Formula  System  Theory  Remark  Change in electron barrier height upon doping [eV]
NiSi2(110) contact to Si(110) with boron substituted for silicon at the interface  1.59×10¹⁴ atoms/cm²  HSE06  a nearly equal site gives another shift; an idealized interface; the same calculation in r2SCAN failed its lab check  0.43